Calculated properties

Within r²SCAN, the (010) facet of Cd2Zn4(NH2)3F9 (P21) is found to have a γ_surf of 0.42 J/m².
Within r²SCAN, the (001) facet of TiAl2Si (Pmma) is found to have a γ_surf of 0.95 J/m².
The (112) surface of NdMgSi2 (I41/amd) was studied in r²SCAN, where its γ_surf equals 1.03 J/m².
Within r²SCAN, the (310) surface of Mn2Ga5 (P4/mbm) is found to have a γ_surf of 0.99 J/m².
The (211) facet of Sc4P3 (I-43d) was studied in r²SCAN, where its γ_surf equals 1.36 J/m².
Within r²SCAN, the (001) surface of Li23N8H (Pmn21) (remark: may be polar) is found to have a γ_surf of 1.34 J/m².
The (100) facet of Ba24HgHf5O36 (P-1) was studied in r²SCAN, where its γ_surf equals 0.74 J/m².
Within r²SCAN+rVV10, the (210) surface of Cu3BS3 (Pnma) is found to have a γ_surf of 0.48 J/m².
The (102) facet of MnFe3N4 (P-4m2) was studied in r²SCAN, where its γ_surf equals 1.42 J/m².
Within r²SCAN, the (11-20) facet of LaPd5 (P6/mmm) is found to have a γ_surf of 1.41 J/m².
The (001) facet of LiZn5Ti12O30 (Cm) was studied in r²SCAN (remark: may be polar), where its γ_surf equals 0.99 J/m².
The (310) facet of molybdic oxide (I-43m) was studied in r²SCAN+U, where its γ_surf equals 0.53 J/m².